DFT results

Calculations on the gas-phase protolysis Ru(EtCp)(dmpd) + HI → Ru(dmpd)I + EtCpH (EtCpH: 1-ethylcyclopentadiene, dmpd: 2,4-dimethylpentadienyl) with ωB97X-D3(BJ) yield a length of the newly formed Ru–I bond in the first product of 2.55 angstrom, a MBO(Ru–I) for the new bond in the first product of 0.96, a Hirshfeld atomic charge of ruthenium in product 1 of 0.33 e, a length of the newly formed H–C bond in the second product of 1.11 angstrom and a H–C Mayer bond order in the second product (new bond) of 0.92.